Formula & Space group & System & Method & Work function Φ [eV] \\
\hline
Zr2SeS2 & C2/m & (131) surface & r2SCAN & 3.86 \\
CsCl-type ZrCo(211) slab & - & - & r2SCAN & 3.61 \\